DFT results

HSE06 predicts that BaCuSi2P3 in P2_1/m, No. 11 has a theoretical band gap of 1.1 eV.

r²SCAN predicts that NaTiSn(PO4)3 in R3c, No. 161 has a mean Bader charge (Na) of 0.91 e, a mean Bader charge (Ti) of 2.48 e, a mean Bader charge (Sn) of 2.80 e, a mean Bader charge (P) of 3.92 e and a mean Bader charge (O) of -1.50 e.

r²SCAN+rVV10 gives Cd(HSO4)2 in P2_1/c, No. 14 a hole density of states mass of 14 m_e, an effective density of valence states at 300 K of 1.3e+21 per cm³ and a distance to the next valence band of 0.00 eV.

r²SCAN gives La3MgCu2 in P4/mmm, No. 123 a colour CIELAB (L*) of 79, a colour CIELAB (a*) of 2, a colour CIELAB (b*) of -1 and a colour CIELAB (C*) of 2.

r²SCAN+rVV10 gives RbAgZrSe3 in P2_1/m, No. 11 a field gradient Vzz (Rb) of -2.43 ×10²¹ V/m², a field gradient's asymmetry (Rb) of 0.59, a quadrupole coupling size (Rb) of 7.85 MHz, a highest NQR line (Rb) of 4.15 MHz, a field gradient Vzz (Ag) of 0.89 ×10²¹ V/m² and a field gradient's asymmetry (Ag) of 0.90.

r²SCAN+rVV10 gives Cs3SnGe2Cl9 in P-3m1 a field gradient Vzz (Sn) of -0.165 ×10²¹ V/m², a field gradient's asymmetry (Sn) of 0.00, a field gradient Vzz (Ge) of -0.033 ×10²¹ V/m², a field gradient's asymmetry (Ge) of 0.00, a quadrupole coupling size (Ge) of 0.157 MHz and a highest NQR line (Ge) of 0.026 MHz.

r²SCAN+rVV10 predicts that C7H6ClNO2 in P-1, No. 2 has a quadrupole coupling size (Cl) of 67.4 MHz and a highest NQR line (Cl) of 33.9 MHz.

r²SCAN predicts that C14 TaV2 has a states at the Fermi level of 0.75 per eV per atom.

r²SCAN predicts that SrCoAl4 in Pmma, No. 51 has a states at the Fermi level of 0.36 per eV per atom.

r²SCAN+rVV10 gives Nb3VTe6 in P6_322, No. 182 a states at the Fermi level of 0.13 per eV per atom.

r²SCAN gives Ni3Rh4 in Immm, No. 71 an absorption of a small sphere in water (400 to 700 nm) of 9.1 μm²/μm³ and an absorption of a small sphere in water (700 to 1350 nm) of 2.4 μm²/μm³.

r²SCAN+U predicts that La3PuO8 in Cmcm, No. 63 has a nearest neighbours (Pu–O) of 1.96 Å and a nearest neighbours (La–O) of 2.35 Å.

r²SCAN predicts that CaNiZn11 in C2/m, No. 12 has a colour CIELAB (L*) of 85, a colour CIELAB (a*) of -2, a colour CIELAB (b*) of 0.00 and a colour CIELAB (C*) of 2.

r²SCAN+U gives Li4SnVO6 in C2, No. 5 a nearest neighbours (V–O) of 1.88 Å, a nearest neighbours (Li–O) of 2.03 Å and a nearest neighbours (Sn–O) of 2.03 Å.

r²SCAN+rVV10 shifted to the HSE06 gap predicts that NaSr2BiO in P4/mmm, No. 123 has a theoretical onset above band gap of 0.12 eV, an onset of direct absorption at 10 per μm of 2.14 eV, a direct absorption at 589 nm of 9.6 per μm and an efficiency of an ideal solar cell 0.5 μm thick by direct absorption of 26.5 %.

r²SCAN predicts that SrAuO2 in Pmma, No. 51 has a states at Fermi level with spin-orbit coupling of 0.13 per eV per atom.